Calculated properties

1. Si–N bond-breaking reaction between HF$_2$⁻ and a cluster mimicking silicon nitride (SiF$_3$-NHSiF$_3$) under aqueous conditions, 3 additional explicit water molecules, 1 M etchant, associative mechanism: ωB97M-V/SMD//B3LYP-D4 (remark: this method missed its lab check; ωB97M-V's Si-N barriers are far below those from measured etch rates) Gibbs energy barrier at 25 °C (largest rise from the reactants or any minimum reached first) 35.6 kJ/mol, log10 of the Eyring rate per bond in s⁻¹ (25 °C, 1 mol/L of etchant) 6.6
2. the aqueous cleavage of the Si-Ge bond of Si(GeH3)3-GeH3 (a cluster model of SiGe) by acid hydrolysis with H3O⁺, 3 further explicit waters, etchant at 1 mol/L, direct path with no adduct: PBE0-D3(BJ)/SMD//B3LYP-D4 (remark: this method missed its lab check; probably too high, as the hydronium must stay beside the bond; ωB97M-V's barriers for Ge and SiGe are far above those from measured etch rates) Gibbs energy barrier at 25 °C (largest rise from the reactants or any minimum reached first) 193.8 kJ/mol, log10 of the Eyring rate per bond in s⁻¹ (25 °C, 1 mol/L of etchant) -21.2
3. H$_3$PO$_4$ attack on a Hf(OH)F$_2$-OHf(OH)$_3$ cluster representing HfO$_2$ with Hf–O bond rupture in aqueous medium, 3 further explicit waters, etchant at 1 mol/L, a second alternative to the lowest path found, a path on which the metal first binds the new group: PBE0-D3(BJ)/SMD//B3LYP-D4 (remark: this method missed its lab check; rough, as a constrained structure stands in for a saddle; the metal has fewer neighbors than in many solids, so may react far more easily than its film; the metal may hold too few waters; ωB97M-V's barriers on metals are below measured ones; forms with a further bridge, which can be much lower, were left out) Gibbs energy barrier at 25 °C (largest rise from the reactants or any minimum reached first) 48.5 kJ/mol
4. cleavage of the In–O bond by H$_2$O$_2$ (O–O bond retained) in water for the In(OH)F(H$_2$O)-OIn(OH)$_2$(H$_2$O) cluster model of In$_2$O$_3$, microsolvated by 3 extra waters, 1 mol/L etchant, metal binds the entering ligand first: ωB97M-V/C-PCM//B3LYP-D4 (remark: this method missed its lab check; the metal has fewer neighbors than in many solids, so may react far more easily than its film; the metal may hold too few waters; ωB97M-V's barriers on metals are below measured ones; forms with a further bridge, which can be much lower, were left out) Gibbs energy barrier at 25 °C (largest rise from the reactants or any minimum reached first, even off the path) 45.4 kJ/mol, log10 of the Eyring rate per bond in s⁻¹ (25 °C, 1 mol/L of etchant) 4.8
5. wet-etch scission of the Si-O bond in the silicon oxynitride cluster Si(NH$_2$)(OH)$_2$-OSiH$_3$ by HF plus H$_3$PO$_4$, associative mechanism, not the lowest pathway located, 3 additional explicit waters, preformed etchant complex at 1 mol/L: LC-ωPBE-D3(BJ)/SMD//B3LYP-D4 (remark: this method missed its lab check) Gibbs energy barrier at 25 °C (largest rise from the reactants or any minimum reached first) 64.2 kJ/mol
6. F⁻-induced Al–N bond scission in the AlN model cluster Al(NH$_2$)$_2$(NH$_3$)-NHAl(NH$_2$)$_2$(NH$_3$) in water, microsolvated by 3 extra waters, 1 mol/L etchant, metal binds the entering ligand first: r2SCAN-D4/SMD//B3LYP-D4 (remark: this method missed its lab check; the metal has fewer neighbors than in many solids, so may react far more easily than its film; the metal may hold too few waters; ωB97M-V's barriers on metals are below measured ones; forms with a further bridge, which can be much lower, were left out) Gibbs energy barrier at 25 °C (largest rise from the reactants or any minimum reached first) 63.8 kJ/mol, log10 of the Eyring rate per bond in s⁻¹ (25 °C, 1 mol/L of etchant) 1.6
7. aqueous cleavage of the Ge-F bond of Ge(OH)3-F by F⁻, 3 additional explicit water molecules, 1 M etchant, associative mechanism: LC-ωPBE-D3(BJ)/SMD//B3LYP-D4 (remark: this method missed its lab check) Gibbs energy barrier at 25 °C (largest rise from the reactants or any minimum reached first) 34.4 kJ/mol, log10 of the Eyring rate per bond in s⁻¹ (25 °C, 1 mol/L of etchant) 6.8
8. GeH$_2$(OH)–SiH$_3$ + H$_3$O⁺(aq) (Ge–Si acid hydrolysis, SiGe cluster model), microsolvated by 3 additional H2O, c(etchant) = 1 mol/L, direct path without an adduct: DLPNO-CCSD(T)/CBS//B3LYP-D4 plus ωB97M-V/SMD solvation (remark: this method missed its lab check; probably too high, as the hydronium must stay beside the bond; ωB97M-V's barriers for Ge and SiGe are far above those from measured etch rates) Gibbs energy barrier at 25 °C (largest rise from the reactants or any minimum reached first) 216.5 kJ/mol, log10 of the Eyring rate per bond in s⁻¹ (25 °C, 1 mol/L of etchant) -25.1
9. Si–O bond cleavage in Si(OH)F$_2$-OSiH$_3$ (a cluster model of SiO$_2$) by H$_3$PO$_4$ together with H$_3$O⁺ in aqueous solution, microsolvated by 3 additional H2O, c(preassociated etchant) = 1 mol/L, associative path: ωB97M-V/SMD//B3LYP-D4 (remark: this method missed its lab check) Gibbs energy barrier at 25 °C (largest rise from the reactants or any minimum reached first) 64.0 kJ/mol, log10 of the Eyring rate per bond in s⁻¹ (25 °C, 1 mol/L of preassociated etchant) 1.6
10. aqueous cleavage of the Si-Si bond of SiH-Si at a corner of a ten-atom cage cut from silicon and capped with H, as on a (111) face (a cluster model of silicon) by acid hydrolysis with H3O⁺, microsolvated by 3 additional H2O, c(etchant) = 1 mol/L, direct path without an adduct: LC-ωPBE-D3(BJ)/SMD//B3LYP-D4 (remark: this method missed its lab check; probably too high, as the hydronium must stay beside the bond) Gibbs energy barrier at 25 °C (largest rise from the reactants or any minimum reached first) 205.1 kJ/mol, log10 of the Eyring rate per bond in s⁻¹ (25 °C, 1 mol/L of etchant) -23.1
11. aqueous cleavage of the Si-O bond of SiF-O at a corner of the prism Si6O9, on the edge between its two triangles, whose other corners bear H (a cluster model of SiO2) by HF2⁻, 3 additional explicit water molecules, 1 M etchant, associative mechanism: ωB97M-V/SMD//B3LYP-D4 (remark: this method missed its lab check) Gibbs energy barrier at 25 °C (largest rise from the reactants or any minimum reached first) 35.3 kJ/mol, log10 of the Eyring rate per bond in s⁻¹ (25 °C, 1 mol/L of etchant) 6.6, log10 of the second-order Eyring rate constant per bond in L mol⁻¹ s⁻¹ (25 °C, dilute limit) 6.6
12. aqueous cleavage of the Hf-O bond of Hf(OH)3-OTi(OH)3 (a cluster model of doped or mixed HfO2) by acid hydrolysis with H3O⁺, 3 more waters included explicitly, 1 mol dm⁻³ etchant, proceeds by hydrolysis: ωB97M-V/C-PCM//B3LYP-D4 (remark: this method missed its lab check; the metal has fewer neighbors than in many solids, so may react far more easily than its film; the metal may hold too few waters; ωB97M-V's barriers on metals are below measured ones; forms with a further bridge, which can be much lower, were left out) Gibbs energy barrier at 25 °C (largest rise from the reactants or any minimum reached first) 68.2 kJ/mol, log10 of the Eyring rate per bond in s⁻¹ (25 °C, 1 mol/L of etchant) 0.8
13. H$_3$PO$_4$ attack on an Y(OH)F(H$_2$O)-OY(OH)$_2$(H$_2$O) cluster representing Y$_2$O$_3$ with Y–O bond rupture in aqueous medium, microsolvated by 3 extra waters, 1 mol/L etchant, metal binds the entering ligand first: r2SCAN-D4/SMD//B3LYP-D4 (remark: this method missed its lab check; the vibrations don't confirm a saddle; the metal has fewer neighbors than in many solids, so may react far more easily than its film; the metal may hold too few waters; ωB97M-V's barriers on metals are below measured ones; forms with a further bridge, which can be much lower, were left out) Gibbs energy barrier at 25 °C (largest rise from the reactants or any minimum reached first) 35.6 kJ/mol, log10 of the Eyring rate per bond in s⁻¹ (25 °C, 1 mol/L of etchant) 6.6
14. the aqueous cleavage of the Ge-Ge bond of GeH2-Ge on an edge of a ten-atom cage cut from germanium and capped with H, as on a (100) face (a cluster model of germanium) by HF, 3 further explicit waters, etchant at 1 mol/L, direct path with no adduct: ωB97M-V/C-PCM//B3LYP-D4 (remark: this method missed its lab check; ωB97M-V's barriers for Ge and SiGe are far above those from measured etch rates) Gibbs energy barrier at 25 °C (largest rise from the reactants or any minimum reached first) 173.0 kJ/mol, log10 of the Eyring rate per bond in s⁻¹ (25 °C, 1 mol/L of etchant) -17.5
15. the aqueous oxidation of the Si-Si bond of SiH2(SiH3)-SiH3 (a cluster model of silicon) by HO2⁻, 2 further explicit waters, etchant at 1 mol/L, an alternative to the lowest path found, multistep oxidation: ωB97M-V/SMD//B3LYP-D4 (remark: this method missed its lab check) Gibbs energy barrier at 25 °C (largest rise from the reactants or any minimum reached first) 58.0 kJ/mol
16. neutral aqueous hydrolysis of Si(OH)$_3$-F at the Si–F bond, pure water, 2 explicit water molecules added, associative alternative to the lowest pathway identified: PBE0-D3(BJ)/SMD//B3LYP-D4 (remark: this method missed its lab check) Gibbs energy barrier at 25 °C (largest rise from the reactants or any minimum reached first) 82.3 kJ/mol